Simulation summary

G0W0+BSE predicts that trigonal CaS3Sr2 [P-3m1] has an index of refraction n at a wavelength of 589 nm accounting for electron-hole attraction of 2.242.
HSE06+BSE predicts that Mg4SSe2Te [P-4m2] has an index of refraction n at a wavelength of 589 nm accounting for electron-hole attraction of 2.480.
HSE06+BSE predicts that δ-NOTa (-4.5% biaxial strain in the (001) plane, other dimensions held) has an index of refraction n at a wavelength of 589 nm accounting for electron-hole attraction of 2.759.
Experimentally, TlCl (Pm-3m) has a refractive index of 2.136 (n_infinity, electronic long-wavelength limit). HSE06+BSE predicts that orthorhombic thallium monochloride [Cmcm] has an index of refraction n at a wavelength of 589 nm accounting for electron-hole attraction of 2.625.
G0W0+BSE gives trigonal C6GeSi5 [P31m] an index of refraction n at a wavelength of 589 nm accounting for electron-hole attraction of 2.671.
In the lab, unstrained ZrO2 (baddeleyite, P21/c) shows a refractive index of 2.2 (at 589 nm). G0W0+BSE predicts that m-zirconium(IV) oxide (-2.4% uniaxial strain along [010]) has an index of refraction n at a wavelength of 589 nm accounting for electron-hole attraction of 2.252.
HSE06+BSE gives monoclinic ordered MgBr0.5I1.5 [Pm] (+3% uniaxial strain along [010]) an index of refraction n at a wavelength of 589 nm accounting for electron-hole attraction of 2.209.
G0W0+BSE gives orthorhombic ordered Ga0.25Al0.75N [Amm2] (-1% uniaxial strain along [100]) an index of refraction n at a wavelength of 589 nm accounting for electron-hole attraction of 2.224.
HSE06+BSE predicts that chalcopyrite-type CuN2P (+1.6% uniaxial strain along [001]) has an index of refraction n at a wavelength of 589 nm accounting for electron-hole attraction of 2.421.
HSE06+BSE predicts that HfZrO4 [I41/a] has an index of refraction n at a wavelength of 589 nm accounting for electron-hole attraction of 2.268.
HSE06+BSE gives SrHfO3 [R-3] (-1% biaxial strain in the (0001) plane) an index of refraction n at a wavelength of 589 nm accounting for electron-hole attraction of 2.003.
HSE06+BSE predicts that cubic ordered Mg0.75Cd0.25S [P-43m] has an index of refraction n at a wavelength of 589 nm accounting for electron-hole attraction of 2.312.